otherwise clean (10-10)-oriented GaN surface, reaction CH3* + H* → CH4(g) (recombinative desorption) at two bonded surface atoms (B-CH3 and N-H), lateral cell area of 1.32 nm²; rev-vdW-DF2//r2SCAN+rVV10 (remark: r2SCAN+rVV10 missed its lab check on barriers); forward reaction barrier, E_a,fwd: 2.08 eV; activation energy of the reverse reaction starting from the adsorbed products: 1.84 eV
tungsten carbide (space group P-6m2), vacancy-mediated platinum diffusion, substitutional on the W site, paired with V_W; PBEsol on r2SCAN geometries (remark: the same calculation in r2SCAN missed its lab check); Q at fixed vacancy concentration: 3.27 eV